Calculated properties

tetragonal Co$_4$Mn$_5$Ru [P4/mmm] | r2SCAN | elastic tensor component C$_{11}$ 319 GPa | elastic tensor component C$_{12}$ 143 GPa | elastic tensor component C$_{13}$ 148 GPa | elastic tensor component C$_{33}$ 287 GPa | elastic tensor component C$_{44}$ 141 GPa | elastic tensor component C$_{66}$ 138 GPa
monoclinic BaCaF$_7$Ga [P2/c] | r2SCAN | elastic tensor component C$_{46}$ 2.3 GPa